Computed values

Within HSE, Ir4Sn7Pb intermetallic (space group P-43m, cubic) is found to have an aggregate shear-wave velocity VS of 1.867 km/s and a Debye temperature from elastic constants of 224.5 K.